DFT results

We ran transition-state theory on PBEsol with r²SCAN+rVV10's prefactor on an isolated Al adatom at a close-packed step edge of Au(100) (remark: the same calculation in r2SCAN+rVV10 missed its lab check on barriers; the prefactor is assumed, and may be tenfold off) and found that its frequency per pathway of exchange descent at the step edge at 25 °C is 6e+06 s⁻¹, its frequency per pathway of exchange descent at the step edge at 100 °C is 1e+08 s⁻¹, its frequency per pathway of exchange descent at the step edge at 250 °C is 2.5e+09 s⁻¹ and its frequency per pathway of exchange descent at the step edge at 400 °C is 1.5e+10 s⁻¹.

When a single antimony adatom at an A-type step, with its square microfacet, on Cu(111) is calculated with transition-state theory on r²SCAN+rVV10 (remark: this method missed its lab check on barriers; the prefactor is assumed, and may be tenfold off), the frequency per pathway of exchange descent at the step edge at 25 °C is 7.2e+09 s⁻¹, the frequency per pathway of exchange descent at the step edge at 100 °C is 2.1e+10 s⁻¹ and the frequency per pathway of exchange descent at the step edge at 250 °C is 7.4e+10 s⁻¹.